We ran r2SCAN meta-GGA on In2Pd3Sc (P4/mmm) and found that its absorption of a small sphere in water (400 to 700 nm) is 23 μm²/μm³ and its absorption of a small sphere in water (700 to 1350 nm) is 6.9 μm²/μm³.